Simulation summary

formula  symmetry  case  theory  remark  result
InAlAsSb  R3m  Cd substituting for In (next to 1 As and 3 Sb), 1 in 8  r2SCAN  -  cell parameter a 4.305 angstrom; c 43.01 angstrom; average distance from the impurity site to the 4 nearest atoms 2.710 angstrom; volume change per atom -0.582 %
Zn5Cd3S5Se3  Pm, no. 6  zinc-site magnesium (site 3 of 5), 1 in every 10 substituted  r2SCAN  -  cell parameter a 6.959 angstrom; unit-cell parameter b 4.009 angstrom; c 13.42 angstrom; average distance from the impurity site to the 4 nearest atoms 2.473 angstrom; volume change per atom 0.908 %
Sr4GeS5  I4, no. 79  strontium-site indium, 1 in every 16 substituted  r2SCAN  doubtful: the cells may differ in a second way, such as a distortion that only some of them made, so their differences needn't come from the stated change  cell parameter a 9.454 angstrom; c 5.993 angstrom; average distance from the impurity site to the 6 nearest atoms 3.010 angstrom; volume change per atom 0.541 %
Hf3Ge2  P4/mbm, no. 127  germanium-site ruthenium, 1 in every 12 substituted  r2SCAN  -  cell parameter a 7.109 angstrom; c 3.724 angstrom; average distance from the impurity site to the 9 nearest atoms 2.758 angstrom; volume change per atom 0.352 %
Co4MoNb  P-6m2, no. 187  -  r2SCAN  -  cell parameter a 4.674 angstrom; c 7.649 angstrom
Sc4RhPd2Ga  R-3m  -  r2SCAN  -  cell parameter a 4.650 angstrom; c 22.83 angstrom
BaB6  Pm-3m, no. 221  barium-site strontium, 1 in every 8 substituted  r2SCAN  -  cell parameter a 4.258 angstrom; average distance from the impurity site to the 24 nearest atoms 3.126 angstrom; volume change per atom -0.659 %
rock-salt PbTe  -  lead-site titanium, 1 in every 16 substituted  r2SCAN  -  cell parameter a 6.497 angstrom; average distance from the impurity site to the 6 nearest atoms 3.051 angstrom; volume change per atom -1.784 %
Bi2Na5Cs  P3m1, no. 156  -  PBEsol  -  cell parameter a 5.448 angstrom; c 11.30 angstrom
Al5Ni2RuTi2  P4/mmm, no. 123  -  r2SCAN  -  cell parameter a 2.906 angstrom; c 16.42 angstrom; density 5.377 g/cc; mean NN distance 2.595 angstrom; closest atom–atom distance 2.484 angstrom
RbHS  R3m  -  HSE06  -  cell parameter a 5.224 angstrom; c 10.39 angstrom; density 2.405 g/cc; mean NN distance 1.912 angstrom; closest atom–atom distance 1.344 angstrom
SnTaHfSe6  P3m1, no. 156  tin-site bismuth, 1 in every 4 substituted  r2SCAN+D3(BJ)  -  cell parameter a 3.707 angstrom; c 18.69 angstrom; average distance from the impurity site to the 6 nearest atoms 2.795 angstrom; volume change per atom 1.102 %